Simulation summary

CsRbLu2Se4 (P1) by DFT (PBE) (remark: doubtful) → effective mass of electrons 0.48 m0
Ga3AlIn2N6 (P31m) by DFT (r2SCAN) → effective mass of electrons 0.16 m0
LuTaO4 (I-4m2) by DFT (r2SCAN) (remark: doubtful) → effective mass of electrons 0.53 m0
MgZn5O6 (C222), +3% uniaxial strain along [001], other dimensions held by r2SCAN+rVV10 → effective mass of electrons 0.21 m0
cinnabar (HgS) (P3221), under biaxial strain of -2.25% in the (10-10) plane by PBE+D3(BJ) (remark: doubtful) → effective mass of electrons 0.68 m0 [observed: unstrained HgS (zinc blende, F-43m): electron mass 0.05 m_e]
In2GaAl2Sb5 (Cm) by DFT-LDA → effective mass of electrons 0.03 m0
PbZn2SeTe2 (Imm2) by DFT (r2SCAN) (remark: doubtful) → effective mass of electrons 0.27 m0
SiC (P3m1) by DFT (PBE) → effective mass of electrons 0.36 m0 [observed: SiC (alpha, wurtzite, P63mc): electron mass 0.6 m_e (300 K)]